Simulation summary

formula & space group & case & method & result \\
\hline
BaCu₂SiS₄ & #23 & - & r2SCAN & frequency of the strongest Raman-active phonon 380 cm⁻¹; percent area of the most intense Raman band 44; Raman efficiency dS/dΩ of the most intense line 780 ×10⁻⁹ per cm per sr; total Raman scattering efficiency S 1800 ×10⁻⁹ per cm per sr; Tr(ε_∞)/3 5.55 \\
MnRhSe₂ & #25 & at a temperature of 300 K & r²SCAN+rVV10 & median phonon MFP for thermal transport 24 nm; thermal-conductivity-weighted median phonon group velocity 1.8 km/s; κ-weighted median phonon relaxation time 14 ps \\